Computed values

We ran DFT (r2SCAN) on Zr5Ir3 [P63/mcm] and found that its work of adhesion to Cu(001) by r2SCAN is 2.99 J/m² and its wetting ratio with Cu(001) by r2SCAN is 0.857.

When tetragonal ScTiAs [P4/nmm] is calculated with DFT (r2SCAN), the work of adhesion to Cu(001) by r2SCAN is 1.98 J/m², the energy of the interface with Cu(001) by r2SCAN is 0.94 J/m² and the wetting ratio with Cu(001) by r2SCAN is 0.566.

We ran DFT (r2SCAN) on NiAs-type TiSb and found that its work of adhesion to Cu(001) by r2SCAN is 2.11 J/m² and its wetting ratio with Cu(001) by r2SCAN is 0.605.

We ran DFT (r2SCAN) on L10 TiGa (partner: Cu(001), face: (0 0 1)) and found that its work of adhesion to Cu(001) by r2SCAN is 3.59 J/m² and its wetting ratio with Cu(001) by r2SCAN is 1.028.

We ran DFT (r2SCAN) on B27-TiB and found that its work of adhesion to Cu(001) by r2SCAN is 3.19 J/m².

We ran DFT (r2SCAN) on Ti2NbGa [Cmcm] (partner: Cu(001), face: (0 1 0)) and found that its work of adhesion to Cu(001) by r2SCAN is 3.30 J/m², its wetting ratio with Cu(001) by r2SCAN is 0.94 and its energy of the interface with Cu(001) by r2SCAN is 0.57 J/m².